Computed values

| crystal | symmetry | system | functional | remark | result |
|---|---|---|---|---|---|
| Ge3C | P3m1 | silicon-for-germanium substitution (site 6 of 6), 1 in 24 | PBE+D3(BJ) | doubtful | electronic DOS in a window of about ±0.4 eV centered on the Fermi energy 0.148 states/eV per atom |
| Sb4SeS2Te3 | Cm | - | DFT-LDA | - | electronic DOS in a window of about ±0.4 eV centered on the Fermi energy 0.312 states/eV per atom |
| Ag | - | zinc substitutional, 1 in 27 | WC | - | electronic DOS in a window of about ±0.4 eV centered on the Fermi energy 0.251 states/eV per atom |
| TiNbB4 | P6/mmm | chlorine-for-boron substitution, 1 in 16 | r2SCAN meta-GGA | - | electronic DOS in a window of about ±0.4 eV centered on the Fermi energy 0.289 states/eV per atom |
| MoTaS4 | P-6m2 | neutral S vacancy (next to 3 Ta), 24-atom cell | r²SCAN+rVV10 | - | electronic DOS in a window of about ±0.4 eV centered on the Fermi energy 0.223 states/eV per atom |
| Fe3CoPt5Ni3 | P2/m | Al substituting for Fe (next to 2 Co, 4 Ni and 6 Pt), 16.7% Al | vdW-DF-cx | - | electronic DOS in a window of about ±0.4 eV centered on the Fermi energy 0.882 states/eV per atom; spin polarisation of the electronic states near the Fermi level -40.93 %; net μ_spin per cell 26.02 μB; maximum local spin moment 3.116 μB |
| Re24Ti5 | I-43m | - | GGA-PBEsol | - | electronic DOS in a window of about ±0.4 eV centered on the Fermi energy 0.807 states/eV per atom |
| BiVSe4 | P-6m2 | lead-for-bismuth substitution, 1 in 4 | GGA-PBE | - | electronic DOS in a window of about ±0.4 eV centered on the Fermi energy 0.631 states/eV per atom; spin polarisation of the electronic states near the Fermi level -7.52 %; net μ_spin per cell 3.909 μB; maximum local spin moment 1.019 μB |
| Hf2Ti3NbN6 | C2/m | C substituting for N (next to 3 Hf and 3 Ti), 16.7% C | r2SCAN meta-GGA | - | electronic DOS in a window of about ±0.4 eV centered on the Fermi energy 0.360 states/eV per atom |
| HfZrTi2N4 | I4/mmm | lead-for-hafnium substitution, 1 in 4 | WC | - | electronic DOS in a window of about ±0.4 eV centered on the Fermi energy 0.391 states/eV per atom |
| ordered Hf0.5Zr0.5C | Pmmn | neutral hafnium monovacancy, 32-atom cell | GGA-PBE | - | electronic DOS in a window of about ±0.4 eV centered on the Fermi energy 0.249 states/eV per atom |
| SrGaGe | P-6m2 | - | PBEsol+D3(BJ) | - | electronic DOS in a window of about ±0.4 eV centered on the Fermi energy 0.405 states/eV per atom |
| Pt6ZnSn | P4/mmm | gallium-for-zinc substitution, 1 in 4 | WC | - | electronic DOS in a window of about ±0.4 eV centered on the Fermi energy 0.609 states/eV per atom |
| AlB2-type HfB2 | P6/mmm | lead-for-hafnium substitution, 25% Pb | r2SCAN meta-GGA | - | electronic DOS in a window of about ±0.4 eV centered on the Fermi energy 0.131 states/eV per atom |
| NbWTe4 | - | isolated sheet | r2SCAN meta-GGA | doubtful | electronic DOS in a window of about ±0.4 eV centered on the Fermi energy 0.489 states/eV per atom |
| CaSiGe | R3m | - | MS2 | - | electronic DOS in a window of about ±0.4 eV centered on the Fermi energy 0.215 states/eV per atom |
| CSi7 | R3m | H substituting for C, 1 in 4 | PW91 | doubtful: the average over energy may be far from the value at the Fermi level itself, and can even change the other way | electronic DOS in a window of about ±0.4 eV centered on the Fermi energy 0.076 states/eV per atom |
| Si4C3Ge | Amm2 | neutral native germanium interstitial, 48-atom cell | GGA-PBEsol | - | electronic DOS in a window of about ±0.4 eV centered on the Fermi energy 0.106 states/eV per atom |
| HfZr3N4 | Pm-3m | S substituting for N (next to 6 Zr), 1 in 32 | r2SCAN meta-GGA | - | electronic DOS in a window of about ±0.4 eV centered on the Fermi energy 0.304 states/eV per atom |
| Ru2Al3 | I4/mmm | gallium-for-aluminum substitution (next to 9 Al and 5 Ru), 6.67% Ga | GGA-PBE | - | electronic DOS in a window of about ±0.4 eV centered on the Fermi energy 0.338 states/eV per atom |
| LaAuAl3 | I4mm | neutral interstitial nitrogen atom, 25-atom cell | GGA-PBE | - | electronic DOS in a window of about ±0.4 eV centered on the Fermi energy 0.333 states/eV per atom |
| CoNiSi4 | P4/mmm | Ge substituting for Si, 25% Ge | GGA-PBEsol | - | electronic DOS in a window of about ±0.4 eV centered on the Fermi energy 0.209 states/eV per atom |
| D03 TaW3 | - | neutral tungsten-on-tantalum antisite, 32-atom cell | GGA-PBEsol | - | electronic DOS in a window of about ±0.4 eV centered on the Fermi energy 0.390 states/eV per atom |
| Li2MnCoP2 | P-4m2 | zinc-for-cobalt substitution, 1 in 8 | GGA-PBE | - | electronic DOS in a window of about ±0.4 eV centered on the Fermi energy 0.475 states/eV per atom |
| ordered Sn0.2Si0.1Ge0.7 | Cm | neutral tin monovacancy (next to 4 Ge), 30-atom cell | GGA-PBEsol | - | electronic DOS in a window of about ±0.4 eV centered on the Fermi energy 0.244 states/eV per atom |
| LuNi2B2C | I4/mmm | neutral boron monovacancy, 30-atom cell | GGA-PBE | - | electronic DOS in a window of about ±0.4 eV centered on the Fermi energy 0.292 states/eV per atom |
| Ta3Sn | Pm-3n | indium-for-tin substitution, 25% In | GGA-PBEsol | doubtful | electronic DOS in a window of about ±0.4 eV centered on the Fermi energy 1.007 states/eV per atom |
| 6R-CaSi2 | R-3m | Ga substituting for Si (site 1 of 2), 1 in 16 | r2SCAN meta-GGA | - | electronic DOS in a window of about ±0.4 eV centered on the Fermi energy 0.140 states/eV per atom |
| AgCu5Sn2 | Pmm2 | cadmium-for-tin substitution (site 1 of 2), 25% Cd | AM05 | - | electronic DOS in a window of about ±0.4 eV centered on the Fermi energy 0.288 states/eV per atom |
| CaMgNi4 | F-43m | neutral Ni-on-Mg antisite, 24-atom cell | DFT-LDA | - | electronic DOS in a window of about ±0.4 eV centered on the Fermi energy 1.099 states/eV per atom |
| TaNbSi2C4 | P3m1 | neutral Nb-on-Si antisite (site 1 of 2), 32-atom cell | GGA-PBE | - | electronic DOS in a window of about ±0.4 eV centered on the Fermi energy 0.359 states/eV per atom |
| YGe3 | C2/c | lutetium-for-yttrium substitution, 1 in 8 | GGA-PBEsol | - | electronic DOS in a window of about ±0.4 eV centered on the Fermi energy 0.328 states/eV per atom |